DFT results

r2SCAN+rVV10 predicts that a surface Zn atom (bonded to 3 O; 1.3 Å below the adsorbate-free surface's top heavy atom) beside reacted AlEt3 (split into C4H10Al (on O) and C2H5 (on Zn)) on hydroxylated wurtzite ZnO(0001) with a bridging OH density of 5.6 × 10¹⁴ cm⁻² (adsorbate coverage of 0.92 per nm²) (remark: the slab has an unscreened polarization field; other products may be lower) has a minimum Zn–O bond length of 1.94 angstrom and a d_max(Zn–O) of 1.96 angstrom.